First-principles data

The reaction C4H7O2* → C4H7O* + O* at a full inhibitor layer of butanoic acid (bound by nPrCOOH → C4H7O2* + ½ H2; 6.3 per nm²) on clean ruthenium (0001) surface (1.57 nm² cell) was studied in transition-state theory on r2SCAN+rVV10 (remark: this method missed its lab check on layers' densities and losses; the products may lie far above their lowest places), where its log10 of the reverse rate constant in s⁻¹ at 250 °C equals 9.5.
The reaction HfCl4 → HfCl3* + Cl* at a full inhibitor layer of isopropanol (bound by iPrOH → C3H7O* + ½ H2; 4.0 per nm²), less one molecule per cell, on clean tungsten (110) surface (1.48 nm² cell, gas at 10 Pa) was studied in transition-state theory on rev-vdW-DF2//r2SCAN+rVV10 (remark: not checked against measurements; an unconfirmed saddle; with estimated vibrations), where its log10 of the reverse rate constant in s⁻¹ at 250 °C equals 12.2 and its log10 of the reaction probability per surface collision at 250 °C equals 0.0.
Within transition-state theory on optB88-vdW//r2SCAN+rVV10, the reaction HfCp(NMe2)3 → C11H22HfN3* + H* (by C-H scission; HfCp(NMe2)3 = (cyclopentadienyl)tris(dimethylamido)hafnium) at a full inhibitor layer of diethyl sulfide (bound by Et2S → C4H9S* + ½ H2; 2.7 per nm²) on clean copper (111) surface (1.48 nm² cell, gas at 10 Pa) (remark: not checked against measurements; a product has no bond to the surface, and might desorb; an unconfirmed saddle; with estimated vibrations) is found to have a log10 of the reverse rate constant in s⁻¹ at 250 °C of 11.3.
Within transition-state theory on optB88-vdW//r2SCAN+rVV10, the reaction [C2H3O2]* + Hf(NMe2)4 → NMe2* + [C2H3O2]Hf(NMe2)3* (Hf(NMe2)4 = tetrakis(dimethylamido)hafnium) at a full inhibitor layer of acetic acid (bound by AcOH + OH* → C2H3O2* + H2O; 5.6 per nm²) on OH-covered Cu2O(100) (5.6 bridging OH per nm²), a model for native Cu oxide (1.43 nm² cell, gas at 10 Pa) (remark: not checked against measurements; an unconfirmed saddle; in the adsorbed product the ligand only bridges to the surface; with estimated vibrations) is found to have a log10 of the reverse rate constant in s⁻¹ at 250 °C of 3.0.
The reaction Mo(NMe2)3* + H2 → MoH(NMe2)2* + HNMe2 on amorphous Si3N4 with 4.3 NH2 and 4.3 NH per nm², carrying the product of N-H* + Mo(NMe2)4 → N-Mo(NMe2)3* + HNMe2 (1.16 nm² cell, gas at 10 Pa) was studied in transition-state theory on optB88-vdW//r2SCAN+rVV10 (remark: not checked against measurements; a structure isn't fully relaxed; its edge-sharing tetrahedra may be unusually reactive; one patch of a glass that a learned potential made; the reference surface relaxed to a lower form; the slab has a lower form), where its log10 of the reverse rate constant in s⁻¹ at 250 °C equals 10.0.
Within transition-state theory on optB88-vdW//r2SCAN+rVV10, the reaction Mo(NMe2)4 → Mo(NMe2)3* + NMe2* (Mo(NMe2)4 = tetrakis(dimethylamido)molybdenum) at a full inhibitor layer of acetic acid (bound by AcOH → C2H3O* + O* + ½ H2; 3.9 per nm²), less one molecule per cell, on clean molybdenum (110) surface (1.54 nm² cell, gas at 10 Pa) (remark: not checked against measurements; each molecule is taken to wait as the bound ion; with estimated vibrations) is found to have a log10 of the reverse rate constant in s⁻¹ at 250 °C of 6.0.
Within transition-state theory on HSE06-D3(BJ)//r2SCAN+rVV10, the reaction [C2H5O]* + Hf(OtBu)4 → OtBu* + [C2H5O]Hf(OtBu)3 (Hf(OtBu)4 = tetrakis(tert-butoxo)hafnium) at a full inhibitor layer of ethanol (bound by EtOH + OH* → C2H5O* + H2O; 5.9 per nm²) on amorphous HfO2 with 6.7 OH/nm² (1.19 nm² cell, gas at 10 Pa) (remark: not checked against measurements; from a constrained structure, not a true saddle; in the adsorbed product the ligand only bridges to the surface; one patch of a glass that a learned potential made; the constraint may raise the top; with estimated vibrations) is found to have a log10 of the reverse rate constant in s⁻¹ at 250 °C of 9.6.
Within transition-state theory on r2SCAN+rVV10, the reaction O-H* + CoCp(CO)2 → O-Co(CO)2* + CpH (CoCp(CO)2 = dicarbonyl(cyclopentadienyl)cobalt) on amorphous Al2O3 with 7.2 OH/nm² (1.11 nm² cell, gas at 10 Pa) (remark: this method missed its lab check on sticking probabilities; one patch of a glass that a learned potential made; the slab has a lower form) is found to have a log10 of the reverse rate constant in s⁻¹ at 250 °C of 6.7 and a log10 of the reaction probability per surface collision at 250 °C of -10.8.
Within transition-state theory on rev-vdW-DF2//r2SCAN+rVV10, the reaction O-H* + MoF6 → O-MoF5* + HF on amorphous Ta2O5 with 4.7 OH/nm² (1.27 nm² cell, gas at 10 Pa) (remark: this method missed its lab check on sticking probabilities; a lower path may exist; a proton moves first, over the path's highest saddle; one patch of a glass that a learned potential made; other bonds change too; the slab has a lower form) is found to have a log10 of the reverse rate constant in s⁻¹ at 250 °C of 6.9 and a log10 of the reaction probability per surface collision at 250 °C of -0.1.
Within transition-state theory on r2SCAN+rVV10, the reaction N-H* + RuO4 → N-RuO3(OH)* on TiN(111), with a full layer of NH in the places of the next N (0.93 nm² cell, gas at 10 Pa) (remark: this method missed its lab check on sticking probabilities; a structure isn't fully relaxed; other bonds change too) is found to have a log10 of the reverse rate constant in s⁻¹ at 250 °C of 3.7.
The reaction O-H* + AlCl3 → O-AlCl2* + HCl on amorphous SiO2 with 4.1 OH per nm² (1.45 nm² cell, gas at 10 Pa) was studied in transition-state theory on HSE06-D3(BJ)//r2SCAN+rVV10 (remark: r2SCAN+rVV10 missed its lab check on sticking probabilities; one patch of a glass that a learned potential made; the slab has a lower form), where its log10 of the reverse rate constant in s⁻¹ at 250 °C equals 12.1 and its log10 of the reaction probability per surface collision at 250 °C equals 0.0.
The reaction O-H* + SiMe2(NMe2)2 → O-SiMe2(NMe2)* + HNMe2 (SiMe2(NMe2)2 = bis(dimethylamino)dimethylsilane) on hydroxylated m-ZrO2(-111), bridging OH coverage 4.5 nm⁻² (1.33 nm² cell, gas at 10 Pa) was studied in transition-state theory on rev-vdW-DF2//r2SCAN+rVV10 (remark: this method missed its lab check on sticking probabilities), where its log10 of the reverse rate constant in s⁻¹ at 250 °C equals -1.5 and its log10 of the reaction probability per surface collision at 250 °C equals -4.7.
Within transition-state theory on r2SCAN+rVV10, the reaction [C4H12NSi]H* + MoO2Cl2 → [C4H12NSi]MoO2Cl* + HCl at a full inhibitor layer of bis(dimethylamino)dimethylsilane (bound by SiMe2(NMe2)2 + 2 H* → SiC4H13N* + C2H7N; 2.0 per nm²) on amorphous WO3 with 4.1 OH per nm² (a model of tungsten's native oxide) (1.46 nm² cell, gas at 10 Pa) (remark: not checked against measurements; a product has no bond to the surface, and might desorb; from a constrained structure, not a true saddle; one patch of a glass that a learned potential made; other bonds change too; the reference layer relaxed to a lower form; with estimated vibrations) is found to have a log10 of the reverse rate constant in s⁻¹ at 400 °C of 9.0.
Within transition-state theory on rev-vdW-DF2//r2SCAN+rVV10, the reaction MoCl5 → MoCl4* + Cl* at a full inhibitor layer of pyridine (bound by pyridine → C5H4N* + H*; 3.8 per nm²), less one molecule per cell, on bare C54 TiSi2(001) surface (1.57 nm² cell, gas at 10 Pa) (remark: not checked against measurements; other bonds change too; the inhibitors move aside, over an unknown barrier; the slab has a lower form; with estimated vibrations) is found to have a log10 of the reverse rate constant in s⁻¹ at 400 °C of 0.0.